Hf2V2TiN5 (Immm) / PET-OMat-S (machine-learned potential) / formation energy per atom: -1.46 eV per atom
TiPdSi2 (P2_1/m) / r²SCAN / formation energy per atom: -0.49 eV per atom
CsGeBr2Cl (Cm) / GGA-PBE / formation energy per atom: -1.29 eV per atom
NiAs-type SnCu (P63/mmc) / PET-OMAD-S (machine-learned potential) / formation energy per atom: -0.06 eV per atom
Si6GeCSn4 (C2) / r²SCAN (remark: doubtful: it includes the strain energy of another functional's geometry) / formation energy per atom: 0.30 eV per atom
L12 Fe3Pt (Pm-3m) / SevenNet-l3i5 (machine-learned potential) / formation energy per atom: -0.15 eV per atom
In2PAs (Cm) / PW91 (remark: doubtful: it includes the strain energy of another functional's geometry) / formation energy per atom: -0.24 eV per atom
GeSi5 (P3m1) / optB88-vdW (remark: doubtful: it includes the strain energy of another functional's geometry) / formation energy per atom: 0.02 eV per atom